[DFT-r2SCAN] interstitial O₂ molecule in a-InZnO with In:Zn = 1:3, E_F = E_C, O₂ gas reference (remark: a learned potential made the glass; not checked against measurements, and a related check on crystals missed; without dispersion): formation energy SD over void-adjacent sites (net charge 0) = 0.42 eV, formation energy SD over void-adjacent sites (net charge -1) = 0.34 eV, formation energy SD over void-adjacent sites (net charge -2) = 0.24 eV
[DFT-r2SCAN] an interstitial H2 molecule in amorphous Ga-Zn oxide (Ga:Zn = 1:5), Fermi level at the conduction band minimum, against H2 gas (remark: a learned potential made the glass; not checked against measurements): standard deviation of the formation energy of intact H₂ over void-adjacent sites in charge state 0 = 0.09 eV